r²SCAN+rVV10 run on (100) surface of LiF, ligand transfer F* + Hhfac → hfac* + HF, which hands hfac to a top Li atom (originally bonded to 5 F), 1.18 nm² slab cell finished: zero-point energy correction to the pre-reaction adsorption energy = 0 eV